Computed values

trigonal Na3HCl2 (space group P-3m1, no. 164) by HSE06 -> volume per atom 20 A^3/atom
ZnP2O4H4 (space group Pmma), neutral P interstitial, 44-atom cell, from the pure elements by optB88-vdW (remark: doubtful: it includes the strain energy of another functional's geometry) -> defect formation enthalpy ΔHf 1.3 eV
cubic ScAuZnAl (space group F-43m, no. 216), (110)-oriented surface, 4.5 Å film by r2SCAN -> average nearest-neighbor distance ⟨dNN⟩ 2.699 angstrom, film thickness t from the outermost nuclear positions 3.075 angstrom, minimum interatomic distance 2.691 angstrom
InAlAsSb (space group Pmmn), (100) surface, 7.5 Å film by GAM (remark: doubtful: it includes the strain energy of another functional's geometry) -> surface energy σ 0.1 J/m2
tetragonal Na4InBr5 (space group I4/m, no. 87), (100)-oriented surface, 4.8 Å film by LDA (remark: doubtful: it includes the strain energy of another functional's geometry) -> surface energy σ 0.3 J/m2
tetragonal Mg2Ir2Si (space group P4/mbm, no. 127), (100)-oriented surface, 12.2 Å film by r2SCAN+SOC -> electron work function 4.0 eV
monoclinic Ga3Al5As7Sb (space group Cm, no. 8), Si_{Ga} center (site 2 of 3), 1 in 6 by HSE06 -> computed widest band gap in the vicinity of the Fermi level 1.396 eV, computed gap between the highest occupied and lowest unoccupied levels 0.000 eV
monoclinic LaPd4Zn8 (space group C2/m, no. 12), Cd_{Zn} center (14-fold site), 1 in 16 by TM -> density of states N(E) averaged over approximately EF ± 0.4 eV 0.467 states/eV per atom
rhombohedral PtNi3 (space group R-3m, no. 166), (11-20)-oriented surface, 5.2 Å film by BEEF-vdW (remark: doubtful: it includes the strain energy of another functional's geometry) -> surface energy σ 2.0 J/m2
tetragonal Ba2Mn2AlIn5 (space group I4/mmm, no. 139) by HSE06 (remark: not the ground state; doubtful) -> bulk modulus K 20 GPa
tetragonal TiRh2Si (space group I4/mmm, no. 139), (100)-oriented surface, 7.8 Å film by r2SCAN+SOC (remark: doubtful: it includes the strain energy of another functional's geometry) -> surface energy σ 2.3 J/m2
luzonite Cu3AsS4, Mg_{As} center, 1 in 4 by WC -> density of states N(E) averaged over approximately EF ± 0.4 eV 0.444 states/eV per atom
LiSr4Ta2NbO12 (space group I4/mmm) by vdW-DF-C09 (remark: doubtful: it includes the strain energy of another functional's geometry) -> ΔHf -3.3 eV atom⁻¹
monoclinic Ge2Sb4STe7 (space group Cm, no. 8), neutral S_{Ge} center (6-fold site), 42-atom cell by rVV10 -> mean outward NN displacement Δr around the defect 0.130 angstrom, greatest distance moved by any host atom 0.175 angstrom
trigonal Zr8Ga4CN3 (space group P-3m1, no. 164), neutral v_{N} center (site 1 of 2), 48-atom cell, from the pure elements by r2SCAN+rVV10 -> defect formation enthalpy ΔHf 4.9 eV
tetragonal MnPt4Ni5 (space group P4/m, no. 83), (110)-oriented surface, 8.4 Å film by PBEsol+DMFT -> largest long-lived d-shell local moment in the paramagnetic state 3.834 μ_B, largest equal-time local magnetic moment of any d shell 3.950 μ_B
rhombohedral MgI2 (space group R-3m, no. 166) by rVV10 -> computed lowest direct band-gap energy E_dir 3.291 eV
hexagonal Ca3IrAl3Si2 (space group P-62m, no. 189) by PET-OMAD-S (machine-learned potential) -> lowest ω_opt(Γ) (< 0 if imaginary) 142.2 cm^-1
tetragonal TiS2 (space group I4_1/amd, no. 141), Sn_{Ti} center, 1 in 8 by optB88-vdW (remark: doubtful: it includes the strain energy of another functional's geometry) -> energy of substitution 3.6 eV
tetragonal Mg2CdZn2Te5 (space group I-4m2, no. 119), Bi_{Mg} center, 1 in 6 by HSE06 -> total magnetization of the cell 1 μ_B, maximum local spin moment 0.324 μ_B
monoclinic Ag2Al2Se3Te (space group C2, no. 5), S_{Te} center, 1 in 4 by HSE06 -> lattice parameter a 12.59 angstrom, cell parameter along the b axis 6.039 angstrom, c-axis lattice parameter 6.100 angstrom, average bond length at the dopant site (4 nearest neighbors) 2.454 angstrom, change in average atomic volume -2.415 %
orthorhombic Co4NiAg3 (space group Cmmm, no. 65) by N12 -> volume per atom 13 A^3/atom
tetragonal BSb (space group P4_2/mnm, no. 136) by TASK -> electron effective mass m* 0.35 m_e
YPdBC (space group P4/nmm), (100) surface, 5.6 Å film by HSE06 (remark: doubtful: it includes the strain energy of another functional's geometry) -> surface energy σ 2.0 J/m2